Simulation summary

Within r2SCAN, quasi-harmonic to first order, hexagonal B2 Co3 Tm1 (P6/mmm, no. 191) is found to have a direction-averaged linear expansion coefficient α_L(300 K) computed with the r2SCAN functional of 8.0 ppm/°C, a linear thermal expansivity α averaged from 300 K to 1000 K using the r2SCAN meta-GGA of 9.5 ppm/°C, a mode-averaged Grüneisen parameter at 300 K calculated with the r²SCAN functional of 1.57 and an isochoric temperature derivative of pressure at 300 K from r2SCAN of 5.08 MPa/K.
Within r2SCAN, quasi-harmonic to first order, Nb5Co3B10 (C2/m) is found to have a direction-averaged linear expansion coefficient α_L(300 K) computed with the r2SCAN functional of 5.7 ppm/°C, a linear thermal expansivity α averaged from 300 K to 1000 K using the r2SCAN meta-GGA of 7.3 ppm/°C, a mode-averaged Grüneisen parameter at 300 K calculated with the r²SCAN functional of 1.61 and an isochoric temperature derivative of pressure at 300 K from r2SCAN of 4.92 MPa/K.